Simulation summary

a wurtzite GaN(0001) capacitor with short-circuited V(110) electrodes (8 cation planes thick, bcc V strained to fit the film, single domain, at the interface that the polarization points away from) was studied in r²SCAN+rVV10 (remark: not checked against measurements; an interface reacted), where its areal density of contacts from the film's N to the electrode's V equals 39.9 per nm², its shortest length of contacts from the film's N to the electrode's V equals 1.88 Å, its mean length of contacts from the film's N to the electrode's V equals 2.02 Å, its areal density of contacts from the film's Ga to the electrode's V equals 32.8 per nm², its shortest length of contacts from the film's Ga to the electrode's V equals 2.49 Å and its mean length of contacts from the film's Ga to the electrode's V equals 2.80 Å.